## Ca1 P2 S6 (C2/c), at 300 K
DFT-r2SCAN results
median speed (heat carriers along the worst direction): 1.7 km/s
median lifetime (heat carriers along the worst direction): 5.3 ps